a free-standing (0001) film of 10 cation layers cut from wurtzite (P63mc) ZnO, 2×2 cell, with 1 × (O²⁻ added on the positive face and O²⁻ taken off on the negative face) per 36 Å² cell
functional: r2SCAN+rVV10
remark: not checked against measurements; the relaxation didn't fully converge
mean cation Bader charge in cation layer 7 (counted from the polarization's positive face): 1.27 e
mean cation Bader charge in cation layer 8 (counted from the polarization's positive face): 1.27 e
mean cation Bader charge in cation layer 9 (counted from the polarization's positive face): 1.27 e
mean cation Bader charge in cation layer 10 (counted from the polarization's positive face): 1.21 e